At the r²SCAN+rVV10 on rescaled PBEsol geometries level, adsorbed atomic Cl on the (111) surface of Cu in Fm-3m (unreconstructed, with the A step (close-packed, with a square microfacet), on the vicinal (557) surface with terraces 12.4 Å wide, one Cl per 7.6 Å of step, with Cl in the terrace's middle, in an hcp hollow, bonded to 3 Cu of the terrace) (remark: not checked against measurements) shows a ΔE vs. lowest-energy terrace site of 0.04 eV.